DFT results

r2SCAN gives Sc$_{2}$GeP [Cmcm] an average volume per atom of 19.1 A^3/atom.